DFT results

[PBEsol + transition-state theory with r2SCAN vibrations] tetragonal MoSi₂ (molybdenum silicide) (space group I4/mmm, #139), Si excess of 0.2 at.% (remark: the same calculation in r2SCAN missed its lab check on diffusion in compounds; a lower path may exist; may not be converged with the cell's size): diffusion activation energy Q of Mo in the c direction at 300 °C (net atomic transport, not tracer) = 6.43 eV, log10 D_Mo (cm²/s) at 100 °C, ∥ c, net transport, not tracer = -89.2, log10 D_Mo (cm²/s) at 300 °C, ∥ c, net transport, not tracer = -58.8, log10 D_Mo (cm²/s) at 400 °C, ∥ c, net transport, not tracer = -50.4